Computed values

α-cristobalite SiO2(101) with 4.9 single silanols per nm², N atom (in a molecule with no bond to the surface; bonded to 3 H; accepting an H bond from O, donating an H bond to O) of intact adsorbed NH3, coverage 0.61 per nm² by r2SCAN on r2SCAN+rVV10 geometries -> ground-state Bader charge of N -1.26 e, Bader atomic charge q(N) in the core-hole final state, hole charge counted -1.25 e, increase in the adsorbate's Bader electron population with the core hole (an overestimate of the charge transfer) 0.12
pristine AlN(10-10), surface N atom (bonded to 3 Al, and to Ga of the adsorbate; 0.1 Å above the adsorbate-free surface's top heavy atom; one of 2 alike) beside reacted GaMe3 (split into CH3Ga (on Al and N) and 2 × CH3 (on Al)), adsorbate coverage of 1.08 per nm² by r2SCAN on r2SCAN+rVV10 geometries (remark: other products may be lower) -> ground-state Bader charge of N -2.18 e, Bader atomic charge q(N) in the core-hole final state, hole charge counted -1.66 e, spread of initial-state N 1s binding-energy shifts over like sites (maximum minus minimum) 0.05 eV
uncovered (110) face of molybdenum, N atom (bonded to 3 H, and to Mo of the surface) of intact adsorbed NH3, adsorbate coverage of 0.89 per nm² by r2SCAN on r2SCAN+rVV10 geometries -> ground-state Bader charge of N -1.28 e, Bader atomic charge q(N) in the core-hole final state, hole charge counted -1.42 e, increase in the adsorbate's Bader electron population with the core hole (an overestimate of the charge transfer) 0.50
β-Si3N4(0001) with 6.0 NH2 and 6.0 NH per nm², surface N atom (bonded to 2 Si, and to Hf of the adsorbate; 1.4 Å below the adsorbate-free surface's top heavy atom) beside the adsorbed product of the step N-HfCl3* + N2H4 → N-HfCl2(NHNH2)* + HCl (earlier: HfCl4 binds at N-H and loses Cl as HCl), coverage 0.67 per nm² by r2SCAN on r2SCAN+rVV10 geometries (remark: the product may have lower forms) -> ground-state Bader charge of N -2.14 e, Bader atomic charge q(N) in the core-hole final state, hole charge counted -1.63 e
gallium(III) nitride, point defect N_Ga, defect charge of 0 by r2SCAN -> N Bader charge (one atom, 3.1 Å from the defect center) -1.62 e, 3-atom average of the Ga net atomic charge (Bader) at 3.4 Å from the defect center 1.62 e
Si(100)-(2×1), with one OH and one H on each dimer, and every OH on the same side of the row, N atom (in N2, which has no bond to the surface; bonded to N; one of 2 alike) of reacted N2O (split into N2 (with no bond to the surface) and O (on Si)), coverage 0.85 per nm² by r2SCAN on r2SCAN+rVV10 geometries (remark: other products may be lower; less sure, as electrons probably drifted into a level that the hole pulls down; a charge-transfer final state, so the main line may lie higher) -> Bader atomic charge q(N) in the core-hole final state, hole charge counted -0.58 e, increase in the adsorbate's Bader electron population with the core hole (an overestimate of the charge transfer) 0.68
uncovered (111) face of aluminum, N atom (bonded to 2 C and Hf; one of 2 alike) of intact adsorbed Hf(NMe2)4, adsorbate coverage of 0.91 per nm² by r2SCAN on r2SCAN+rVV10 geometries (remark: the hole is probably overscreened in this small cell; a charge-transfer final state, so the main line may lie higher) -> Bader atomic charge q(N) in the core-hole final state, hole charge counted -1.19 e, increase in the adsorbate's Bader electron population with the core hole (an overestimate of the charge transfer) 0.69
h-boron nitride (P63/mmc), point defect O_N, at the measured lattice, charge +1, atom: N with 3 B at 1.41 to 1.47 Å, 2.5 Å from the defect by r2SCAN -> ground-state Bader charge of N -2.22 e, N Bader charge variation ΔQ with respect to the perfect lattice 0.00 e
4H-SiC(0001) with a monolayer of OH (one on each top Si site), N atom (in C6H18HfN3; bonded to 2 C and Hf; accepting an H bond from O; one of 3 alike) of the adsorbed product of the step O-H* + Hf(NMe2)4 → O-Hf(NMe2)3* + HNMe2, adsorbate coverage of 1.02 per nm² by r2SCAN on r2SCAN+rVV10 geometries (remark: an idealized termination; the product may have lower forms) -> ground-state Bader charge of N -1.29 e, Bader atomic charge q(N) in the core-hole final state, hole charge counted -1.20 e, increase in the adsorbate's Bader electron population with the core hole (an overestimate of the charge transfer) 0.16, spread of initial-state N 1s binding-energy shifts over like sites (maximum minus minimum) 0.32 eV
Si2N2O (Cmc21), F on O's site next to O on N's site, charge -2 by r2SCAN -> N Bader charge (one atom, 3.6 Å from the defect center) -2.33 e
hydroxyl-covered monoclinic HfO2(-111) with OH densities of 2.3 nm⁻² (terminal) and 2.3 nm⁻² (bridging), N atom (in C3H9HfNO; bonded to 2 C and Hf) of the adsorbed product of the step (O)2Hf(NEtMe)2* + H2O → (O)2Hf(NEtMe)(OH)* + HNEtMe (earlier: Hf(NEtMe)4 binds at O-H and loses NEtMe as HNEtMe, then the grafted group loses NEtMe as HNEtMe to another O-H), adsorbate coverage of 0.76 per nm² by r2SCAN on r2SCAN+rVV10 geometries (remark: the product may have lower forms) -> ground-state Bader charge of N -1.30 e, Bader atomic charge q(N) in the core-hole final state, hole charge counted -1.20 e, increase in the adsorbate's Bader electron population with the core hole (an overestimate of the charge transfer) 0.22
bare Ir(111), N atom (in C6H18HfN3; bonded to 2 C and Hf) of the adsorbed product of the step Hf(NMe2)4 → Hf(NMe2)3* + NMe2*, coverage 0.98 per nm² by r2SCAN on r2SCAN+rVV10 geometries (remark: the product may have lower forms; the hole is probably overscreened in this small cell) -> Bader atomic charge q(N) in the core-hole final state, hole charge counted -1.19 e, increase in the adsorbate's Bader electron population with the core hole (an overestimate of the charge transfer) 0.69